Within r2SCAN+rVV10//rev-vdW-DF2, the reaction NH2* + O* → NH* + OH* on Si-terminated C54-TiSi2(111) (remark: not checked against measurements) is found to have a reaction energy with each species adsorbed separately of 0.60 eV.
Within a collision-limit estimate on ωB97M(2)//PBE0-D3(BJ), the gas-phase reaction SiCpMe3 → SiMe3 + Cp (remark: not checked against measurements) is found to have a common logarithm of an upper bound on the high-pressure-limit rate constant in s⁻¹ at 200 °C of -16.5, a common logarithm of an upper bound on the high-pressure-limit rate constant in s⁻¹ at 300 °C of -10.2 and a common logarithm of an upper bound on the high-pressure-limit rate constant in s⁻¹ at 400 °C of -5.8.
Within optB88-vdW//r2SCAN+rVV10, the reaction HfCp(NMe2)3 → C11H22HfN3* + H* (by C-H scission; HfCp(NMe2)3 = (cyclopentadienyl)tris(dimethylamido)hafnium) at a full inhibitor layer of thiophene (bound by thiophene → C4H4S*; 2.7 per nm²), less one molecule per cell, on bare W(110) (1.48 nm² cell) (remark: not checked against measurements; from a constrained structure, not a true saddle; its electronic state is in doubt; the true top may be higher) is found to have an apparent barrier (transition state vs. separated reactants) of -0.98 eV, an activation barrier relative to the adsorbed state of 0.16 eV and a change in transition-state energy due to the inhibitor (inhibited − uninhibited, most favorable site on each) of 1.54 eV.
the gas-phase reaction SiCl3OCH(CH2N(CH3)2)(CH3) → SiCl3OCH(CH2NCH3)(CH3) + CH3 was studied in r2SCAN-D4//PBE0-D3(BJ) (remark: not checked against measurements), where its reaction enthalpy at 298 K equals 274.9 kJ/mol.